bare ruthenium(0001), tris(acetylacetonato)ruthenium adsorbed on a full inhibitor layer of bis(dimethylamino)dimethylsilane (bound by SiMe2(NMe2)2 → SiC6H17N2* + ½ H2; 1.9 per nm²), 1.57 nm² of surface per supercell | transition-state theory on optB88-vdW//r2SCAN+rVV10 (remark: not checked against measurements; with estimated vibrations) | Arrhenius activation energy for molecular desorption (250 °C) 1.31 eV | decadic logarithm of the molecular desorption rate constant in s⁻¹ at 150 °C 3.9 | decadic logarithm of the molecular desorption rate constant in s⁻¹ at 250 °C 6.9 | decadic logarithm of the molecular desorption rate constant in s⁻¹ at 350 °C 9.0